First-principles data

r2SCAN-D4//ωB97X-D3(BJ) gives gaseous SbMe2Ph (name: dimethyl(phenyl)antimony) (remark: not checked against measurements) a vertical ionization energy of 8.19 eV and an adiabatic ionisation potential (AIP) of 7.52 eV.
ωB97M-V//ωB97X-D3(BJ) gives gaseous Cr(CO)5(N2) (name: pentacarbonyl(dinitrogen)chromium) (remark: far from the other functionals) a vertical ionization energy of 7.91 eV.
CCSD(T)//ωB97X-D3(BJ) predicts that gaseous ZrCl4(AsH3) (name: (arsine)tetrachlorozirconium) (remark: not checked against measurements) has a vertical ionization energy of 10.49 eV, an adiabatic ionisation potential (AIP) of 9.62 eV, an EA_v of 1.02 eV, an adiabatic electron affinity (AEA) of 1.50 eV and a negative-ion vertical detachment energy of 1.90 eV.
ωB97M-V//ωB97X-D3(BJ) gives gaseous NbF4(OiPr) (name: tetrafluoro(isopropoxo)niobium) (remark: not checked against measurements) a vertical ionization energy of 11.81 eV, an EA_v of 0.60 eV, an adiabatic electron affinity (AEA) of 1.57 eV and a negative-ion vertical detachment energy of 2.27 eV.
PBE0-D3(BJ)//ωB97X-D3(BJ) gives gaseous ScCl2(NMe2) (name: dichloro(dimethylamido)scandium) (remark: not checked against measurements) a vertical ionization energy of 8.74 eV, an adiabatic ionisation potential (AIP) of 8.12 eV, an EA_v of 0.89 eV, an adiabatic electron affinity (AEA) of 1.12 eV and a negative-ion vertical detachment energy of 1.32 eV.
r2SCAN-D4//ωB97X-D3(BJ) gives gaseous Te(tBu)Cl (name: (tert-butyl)chlorotellurium) (remark: not checked against measurements) a vertical ionization energy of 7.89 eV, an adiabatic ionisation potential (AIP) of 7.82 eV, an EA_v of 0.46 eV, an adiabatic electron affinity (AEA) of 1.60 eV and a negative-ion vertical detachment energy of 2.54 eV.
CCSD(T)//ωB97X-D3(BJ) gives gaseous GeCl2(OEt) (name: dichloro(ethoxo)germanium) (remark: not checked against measurements) a vertical ionization energy of 8.97 eV, an adiabatic ionisation potential (AIP) of 7.83 eV, an EA_v of 2.48 eV, an adiabatic electron affinity (AEA) of 3.54 eV and a negative-ion vertical detachment energy of 4.39 eV.
ωB97M-V//ωB97X-D3(BJ) gives gaseous LaCp2Br (name: bromobis(cyclopentadienyl)lanthanum) (remark: not checked against measurements) a vertical ionization energy of 8.60 eV, an adiabatic ionisation potential (AIP) of 8.08 eV, an EA_v of 0.48 eV, an adiabatic electron affinity (AEA) of 0.62 eV and a negative-ion vertical detachment energy of 0.63 eV.
CCSD(T)//ωB97X-D3(BJ) gives gaseous TaCl3Br2 (name: dibromotrichlorotantalum) (remark: not checked against measurements) a vertical ionization energy of 10.69 eV, an adiabatic ionization energy (rearranged cation) of 9.55 eV, an EA_v of 2.37 eV, an adiabatic electron affinity (AEA) of 2.70 eV and a negative-ion vertical detachment energy of 2.87 eV.
ωB97M-V//ωB97X-D3(BJ) gives gaseous PMe2(tBu) (name: (tert-butyl)dimethylphosphine) a vertical ionization energy of 8.21 eV.
PBE0-D3(BJ)//ωB97X-D3(BJ) predicts that gaseous Hf(OMe)4(OMe2) (name: (dimethyl ether)tetramethoxohafnium) (remark: not checked against measurements) has a vertical ionization energy of 8.65 eV and an adiabatic ionization energy (rearranged cation) of 7.90 eV.
ωB97M-V//ωB97X-D3(BJ) gives gaseous S(NEt2)2 (name: bis(diethylamido)sulfur) (remark: not checked against measurements) a vertical ionization energy of 8.08 eV and an adiabatic ionisation potential (AIP) of 6.96 eV.